DFT results

[r²SCAN] potassium rhodium uranium sulfide KRhUS3 (space group #63): occupied U 5f band centre relative to EF = -1.11 eV, number of 3p electrons per sulfur atom in filled states = 4.4, occupied S 3p band centre relative to EF = -3.65 eV
[r2SCAN+rVV10] lanthanum scandium antimonide La4ScSb5 (space group #139): occupied Sb 5s band centre relative to EF = -8.58 eV, number of 5p electrons per antimony atom in filled states = 3.8, occupied Sb 5p band centre relative to EF = -1.78 eV
[r²SCAN] TlNi2Se2 (space group I4/mmm): occupied Se 4p band centre relative to EF = -4.18 eV
[r²SCAN] copper zirconium vanadium sulfide CuZrVS4 (space group #74): occupied S 3p band centre relative to EF = -3.57 eV
[r2SCAN+rVV10] InSnSb (space group Cm): occupied Sn 5p band centre relative to EF = -3.18 eV, number of 5s electrons per antimony atom in filled states = 1.6, occupied Sb 5s band centre relative to EF = -9.18 eV, number of 5p electrons per antimony atom in filled states = 3.2, occupied Sb 5p band centre relative to EF = -3.07 eV
[r2SCAN+rVV10] intermetallic MgInBi (space group #62): occupied Bi 6p band centre relative to EF = -2.93 eV
[r²SCAN] LaCo6As4 (space group P-6m2): occupied As 4s band centre relative to EF = -12.13 eV, number of 4p electrons per arsenic atom in filled states = 3.7, occupied As 4p band centre relative to EF = -4.67 eV
[r2SCAN+rVV10] Sn4SbAsSe2 (space group #10): occupied Se 4p band centre relative to EF = -3.37 eV